{"formula": "tantalum niobium nitride (Ta₂NbN₃)", "sg": "Cm, #8", "case": "(001)-plane biaxial strain: -1%", "xc": "GGA-PBE", "density of states within about 0.2 eV of the Fermi energy [states/eV per atom]": 0.048, "strain energy [meV per atom]": 4.965, "mean in-plane stress (negative in compression) [GPa]": -7.358}
{"formula": "niobium molybdenum nitride (NbMoN₂)", "sg": "Pmm2, #25", "xc": "GGA-PBEsol", "crystal density [g/cm^3]": 8.809, "mean nearest-neighbour distance [Å]": 2.185, "cell length a [Å]": 2.832, "b-axis lattice constant [Å]": 2.886, "unit cell dimension c [Å]": 5.001, "⟨d⟩ from the Nb site to its 6 NNs [Å]": 2.190}
{"formula": "CdTeMoO6", "case": "sheet, -3% uniaxial strain in its plane, at right angles to a shortest lattice vector", "xc": "r2SCAN meta-GGA", "strain energy [meV per atom]": 1.449, "uniaxial stress (tension positive) [N/m]": -1.343}
{"formula": "Co₂Pd₂Mn intermetallic", "sg": "R3m, #160", "case": "(0001)-plane biaxial strain: -1.2%", "xc": "PET-OMat-S (machine-learned potential)", "strain energy [meV per atom]": 3.528, "mean in-plane stress (negative in compression) [GPa]": -3.457}
{"formula": "SnHfO3", "sg": "Pm-3m", "xc": "TPSS", "remark": "without LO-TO splitting", "maximum zone-center phonon frequency (no LO-TO splitting) [cm-1]": 595}
{"formula": "lithium europium antimonide (LiEu₄Sb₂)", "sg": "I4̄2d, #122", "xc": "PBE+U", "largest on-site spin moment [μB]": 6.780}
{"formula": "Al8Te3Se3S2", "sg": "Pm", "xc": "PET-OMAD-S+D3(BJ) (machine-learned potential)", "average volume per atom [A^3/atom]": 24.6}
{"formula": "AlBNP", "sg": "P6̄m2, #187", "case": "-4.5% uniaxial strain parallel to [112̄0]", "xc": "DFT-LDA", "strain energy [meV per atom]": 36.43, "uniaxial stress (+ tensile, − compressive) [GPa]": -18.66}
{"formula": "InBSb₂", "sg": "Pmma, #51", "xc": "MACE-MPA-0 (machine-learned potential)", "remark": "doubtful: it includes the strain energy of another functional's geometry", "enthalpy of formation [eV per atom]": 0.46}
{"formula": "hafnium manganese tin germanide (HfMn₆Sn₄Ge₂)", "sg": "P6/mmm, #191", "xc": "GGA-PBE", "enthalpy of formation [eV per atom]": -0.17}
{"formula": "pyrite-type magnesium fluoride", "case": "5 GPa", "xc": "GW (G0W0 from PBEsol)", "calculated bandgap [eV]": 11.57, "experiment": "MgF2 (P42/mnm) at ambient pressure: band gap 12.0 eV"}
{"formula": "Nb₂W₂Se₇Te", "sg": "Cm, #8", "case": "(100)-plane biaxial strain: -1.5%", "xc": "PBE+D3(BJ)", "cell length a [Å]": 26.20, "b-axis lattice constant [Å]": 3.331, "unit cell dimension c [Å]": 5.766, "crystal density [g/cm^3]": 8.345, "mean nearest-neighbour distance [Å]": 2.557, "smallest first-neighbour distance of tellurium [Å]": 2.719}